Within HSE06, an O vacancy with added 2 F near the interface of amorphous HfO2 on amorphous In2O3 (0.6 Å into the amorphous In2O3 from interface 1) (remark: one site in one model; a metastable level; the glass itself may hold the carrier; involves a charge at which the stack's own anions bond to each other; this method missed its lab check) is found to have an E(+2/+1) − EV, with EV of amorphous In2O3 of 1.14 eV.